DFT (r2SCAN) predicts that an O atom (bonded to 1 Ga and 2 Zn; 3.60 Å from the defect) at interstitial H (charge +1; as a hydroxyl; nearest metals Ga at 2.5 Å, Ga at 2.6 Å, Ga at 2.7 Å, In at 2.8 Å and Zn at 2.8 Å) in non-crystalline InGaZnO₄ formed by cooling at 270 kelvin per picosecond (remark: such values missed their lab check; a learned potential made the glass) has a ¹⁷O QCC (C_Q) of 3.92 MHz and an EFG asymmetry parameter η of 0.22.
DFT (r2SCAN) predicts that an O atom (bonded to 2 In and 2 Zn; 3.51 Å from the defect) at interstitial H (charge -1; as a hydroxyl; nearest metals Zn at 2.4 Å, Zn at 2.4 Å, In at 2.7 Å, In at 2.7 Å and Ga at 2.7 Å) in In-Ga-Zn oxide (amorphous, 5:1:3 metal atomic ratio) (remark: such values missed their lab check; a learned potential made the glass; it may ionize in a larger cell; metals trap two of the electrons, and in HSE06 such forms are almost never as stable as charge +1) has a ¹⁷O QCC (C_Q) of -3.08 MHz and an EFG asymmetry parameter η of 0.82.
LAK on r²SCAN geometries gives an O atom (bonded to 3 In and 1 Ga at 2.04 to 2.30 Å) in In-Ga-Zn oxide (amorphous, 10:1:1 metal atomic ratio) (undefected host, quenched structure no. 3) (remark: such values missed their lab check; a learned potential made the glass) a ¹⁷O QCC (C_Q) of 0.54 MHz.
DFT (r2SCAN) gives an O atom (bonded to 2 Ga and 1 Zn; 2.69 Å from the defect) at an O vacancy holding one H (charge -1; as H on metal; the missing O was bonded to 2 Ga and 2 Zn; nearest metals Ga at 1.5 Å, Ga at 1.6 Å, Zn at 1.9 Å, Zn at 2.4 Å and Zn at 2.9 Å) in amorphous oxide of Ga and Zn in the atomic ratio 1:1 (remark: such values missed their lab check; a learned potential made the glass; metals trap two of the electrons, and in HSE06 such forms are almost never as stable as charge +1) a ¹⁷O QCC (C_Q) of 4.85 MHz and an EFG asymmetry parameter η of 0.73.
LAK on r²SCAN geometries predicts that an O atom (bonded to 2 In, 1 Ga and 1 Zn at 1.95 to 2.26 Å) in amorphous In-Ga-Zn oxide (In:Ga:Zn = 1:1:2) (defect-free, quenched sample 6) (remark: such values missed their lab check; a learned potential made the glass) has a ¹⁷O QCC (C_Q) of -2.48 MHz.
DFT (r2SCAN) gives an O atom (bonded to 2 In and 2 Ga; 3.10 Å from the defect) at interstitial H (charge -1; as a hydroxyl; nearest metals In at 2.4 Å, In at 2.5 Å, In at 2.8 Å, In at 2.9 Å and In at 2.9 Å) in amorphous In-Ga-Zn oxide (In:Ga:Zn = 4:1:1) (remark: such values missed their lab check; a learned potential made the glass; it may ionize in a larger cell; metals trap two of the electrons, and in HSE06 such forms are almost never as stable as charge +1; includes a lasting rearrangement of the glass) a ¹⁷O QCC (C_Q) of -1.70 MHz and an EFG asymmetry parameter η of 0.67.
DFT (r2SCAN) predicts that an O atom (bonded to 1 In, 1 Ga and 1 Zn; to 3 In without the defect; 3.93 Å from the defect) at interstitial H (charge -1; as a hydroxyl; nearest metals Zn at 2.2 Å, In at 2.5 Å, In at 2.7 Å, Ga at 3.3 Å and Ga at 3.3 Å) in In-Ga-Zn oxide (amorphous, 3:1:2 metal atomic ratio) (remark: such values missed their lab check; a learned potential made the glass; the structure isn't a minimum in HSE06; it may ionize in a larger cell; metals trap two of the electrons, and in HSE06 such forms are almost never as stable as charge +1; includes a lasting rearrangement of the glass) has a ¹⁷O QCC (C_Q) of 5.08 MHz and an EFG asymmetry parameter η of 0.12.